compound; symmetry; case; functional; mean nearest-neighbor separation [Å]; distance between the top and bottom atomic planes of the slab [Å]; shortest interatomic distance [Å]
LaScO3; P-6m2; (11-20) surface, 11.9 Å film; HSE; 2.136; 11.60; 1.891
rhombohedral Sc4PtCu2Al; R-3m, No. 166; (11-20) surface, 4.6 Å film; r²SCAN; 2.645; 2.952; 2.621
monoclinic ScPb2BiO6; P21/c, No. 14; (010) surface, 11.7 Å film; HSE; 2.104; 11.62; 1.964
C49 zirconium disilicide; -; (100) surface, 3.7 Å film; GGA-PBEsol; 2.455; 2.916; 2.356